crystal  space group  theory  result
intermetallic Ti5NiIr4  P4/mmm  DFT-r2SCAN  Ti–Ni nearest-neighbor distance 2.59 Å; Ti–Ir nearest-neighbor distance 2.67 Å
ZrAgZnSn  Pmmm  DFT-r2SCAN  Ag–Zn nearest-neighbor distance 2.95 Å; Zr–Sn nearest-neighbor distance 2.95 Å
tetragonal cesium lead tribromide  -  r²SCAN+rVV10  Pb–Br nearest-neighbor distance 2.97 Å; Cs–Br nearest-neighbor distance 3.67 Å
Ba3Cu4Si4 (barium copper silicide)  C2/m  DFT-r2SCAN  minimum Si–Si interatomic distance 2.38 Å; Cu–Si nearest-neighbor distance 2.42 Å; Ba–Cu nearest-neighbor distance 3.19 Å
MgRh4Zn2In  P4/mmm  DFT-r2SCAN  Mg–Rh nearest-neighbor distance 2.64 Å; Rh–Zn nearest-neighbor distance 2.64 Å; Rh–In nearest-neighbor distance 2.67 Å
CaFeCoAs2 (calcium iron cobalt arsenide)  I-4m2  DFT-r2SCAN  Co–As nearest-neighbor distance 2.36 Å; Fe–As nearest-neighbor distance 2.36 Å; Ca–As nearest-neighbor distance 3.18 Å
Y4Ir3Au  P4/mmm  DFT-r2SCAN  Y–Ir nearest-neighbor distance 2.97 Å; Y–Au nearest-neighbor distance 3.02 Å
Li2PbHgBr6 (lithium lead mercury bromide)  R3  r²SCAN+rVV10  Li–Br nearest-neighbor distance 2.63 Å; Hg–Br nearest-neighbor distance 2.74 Å; Pb–Br nearest-neighbor distance 2.96 Å